[DFT-PBEsol] beta-Si3N4, O on the N site (O_{N}), 2c (on the threefold axis) N site, charge -1 (remark: its small supercell probably lowers the symmetry): O–Si distance for the 2 nearest Si atoms among the neighbors of O and of its initial site = 1.65 Å, O–Si stretching force constant for the 2 nearest Si atoms among the neighbors of O and of its initial site = 21.6 eV/Å², O–Si distance for the 3rd nearest Si atom among the neighbors of O and of its initial site = 3.45 Å, longitudinal spring constant between oxygen and its 3rd nearest silicon atom among the neighbors of its relaxed and initial positions = -0.4 eV/Å²
[DFT-PBEsol] β-SiC, O on the C site (O_{C}), charge +1, 1 unpaired electron: shortest O–Si distance around O (×3) = 2.01 Å, force constant k of the O–Si stretch (3 nearest Si atoms) = -1.9 eV/Å², O–Si distance (4th nearest Si atom) = 2.02 Å, O–Si stretching force constant for the 4th nearest Si atom = -1.9 eV/Å²
[DFT (r2SCAN)] zinc-blende GeSi (#216), O on the Ge site (O_{Ge}), ordered model, neutral, O relaxed off the site, like an interstitial beside a vacancy: O–Si distance for the 2 nearest Si atoms among the neighbors of O and of its initial site = 1.68 Å, O–Si stretching force constant for the 2 nearest Si atoms among the neighbors of O and of its initial site = 16.1 eV/Å², oxygen–silicon separation for the 3rd to 4th closest Si atoms in the combined coordination environment of O and its starting site = 3.08 Å, stretching constant k(O–Si) for the 3rd–4th nearest Si among atoms neighboring O or its starting site = 0.3 eV/Å²